First-principles data

1. the reaction RuCl2(CO)3* + H* → RuCl(CO)3* + HCl* on Ru(0001): harmonic transition-state theory on optB88-vdW//rev-vdW-DF2 (remark: the same calculation in rev-vdW-DF2 missed its lab check on barriers; the path's real top is probably higher; only an estimate, as no saddle converged) common logarithm of the rate constant of the forward reaction in s⁻¹ per site, at 200 °C and unit coverages -5.0, common logarithm of the rate constant of the forward reaction in s⁻¹ per site, at 300 °C and unit coverages -1.8, common logarithm of the rate constant of the forward reaction in s⁻¹ per site, at 400 °C and unit coverages 0.4
2. Cl-transfer step from adsorbed Al(CH3)Cl to the Rh(100) surface, Al(CH3)Cl* → Al(CH3)* + Cl*: harmonic transition-state theory on rev-vdW-DF2 (remark: this method missed its lab check on barriers; the path may rise further; only an estimate, as no saddle converged) log10(k1/s⁻¹), forward step, T = 200 °C 8.3, log10(k1/s⁻¹), forward step, T = 300 °C 9.0, log10(k1/s⁻¹), forward step, T = 400 °C 9.5, 300 °C reverse rate constant per site at unit coverages, log10(k/s⁻¹) 3.7